crystal; space group; case; functional; remark; surface energy σ [J/m2]
W3Ge2Si4; C2/m, No. 12; (0 0 1) face, 13.5 Å film; MACE-MPA-0 (machine-learned potential); -; 2.53
chalcopyrite CdSiAs2; I-42d, No. 122; (1 1 0) face, 4.2 Å film; DFT (LDA); -; 0.64
delafossite CuInO2; R-3m, No. 166; (11-20) face, 6.6 Å film; PET-MAD-S 1.6 (machine-learned potential); -; 1.05
FePd; R-3m; (11-20) surface, 6.7 Å film; DFT (LDA); doubtful: it includes the strain energy of another functional's geometry; 2.38
GeO2; I41/amd, No. 141; (0 0 1) face, 11.4 Å film; PET-OMat-S (machine-learned potential); -; 1.68
Al4P2AsSb; Cm; (010) surface, 10.1 Å film; PET-OMAD-S+D3(BJ) (machine-learned potential); -; 1.02
HfSiC2; P63mc; (11-20) surface, 8.3 Å film; DFT (LDA); doubtful: it includes the strain energy of another functional's geometry; 1.72
ordered CdS0.2Te0.8; R3m, No. 160; (11-20) face, 6.8 Å film; PET-OMat-S (machine-learned potential); -; 0.20